KTl2TaCl8 (P-1, #2); r²SCAN+rVV10; avg. Bader vol. (K): 21.8 Å^3; avg. Bader vol. (Tl): 32.3 Å^3; avg. Bader vol. (Ta): 10.8 Å^3; avg. Bader vol. (Cl): 31.5 Å^3